Calculated properties

Task: estimate the r²SCAN result for the Hf$_{0.6}$Sc$_{0.4}$O$_{1.8}$/4H-SiC heterojunction (remark: a learned potential made the glass).
Answer: dielectric layer mass density 7.008 g/cc and insulator's high-frequency relative permittivity ε$_{∞}$ 4.088

Q: What does r²SCAN give for the Hf$_{0.6}$Sc$_{0.4}$O$_{1.31}$N$_{0.33}$/4H-SiC heterojunction (remark: a learned potential made the glass)?
A: The dielectric layer mass density is 7.274 g/cc and the insulator's high-frequency relative permittivity ε$_{∞}$ is 4.749.